GGA-PBEsol gives orthorhombic As1 Be6 Bi1 P2 (space group Fmm2, no. 42) a density of states within about 0.4 eV of the Fermi level of 0.076 states/eV per atom.